DFT (LDA) predicts that LiFeP [P4/nmm, tetragonal] has a density of states within about 0.4 eV of the Fermi level of 0.496 states/eV per atom.
SevenNet-0 (machine-learned potential) predicts that rock-salt MgSe [Fm-3m] has a longitudinal speed of sound in a polycrystal of 5.197 km/s, a transverse speed of sound in a polycrystal of 2.809 km/s and an elastic Debye temperature of 338.6 K.
DFT-r2SCAN predicts that the (10-10) surface of MoCrC2 [P-3m1, trigonal] (9.7 Å film) (remark: doubtful: it includes the strain energy of another functional's geometry) has a surface energy of 2.27 J/m2.
DFT-PBEsol gives the (11-20) surface of NaNCO [R3m, rhombohedral] (3.5 Å film) (remark: doubtful: it includes the strain energy of another functional's geometry) a surface energy of 0.18 J/m2.
r2SCAN+D3(BJ)-ATM gives germanium disulfide [P42/nmc, tetragonal] a calculated band gap of 1.54 eV. Measurements on GeS2 (phase not stated) find a band gap of 3.4 eV.
DFT-r2SCAN gives Sn(Co)^{×} in quaternary Heusler MnCoNiSn (32-atom cell) a density of states within about 0.4 eV of the Fermi level of 0.394 states/eV per atom, a spin polarisation near the Fermi level of -22.85 %, a net spin moment of the cell of 44.5 μB and a largest spin moment on one atom of 3.690 μB.
DFT-PBE gives Vac(Ti)^{×} in Ba2ZrTiO6 [Fm-3m, cubic] (40-atom cell) (remark: doubtful: the moment doesn't fit the electron count, so bands are partly filled on this k-mesh) a net spin moment of the cell of 3.333 μB and a largest spin moment on one atom of 0.423 μB.
DFT-r2SCAN gives the (10-10) surface of CaLiAs [P-62m, hexagonal] (6.2 Å film) an ionization energy of 3.18 eV.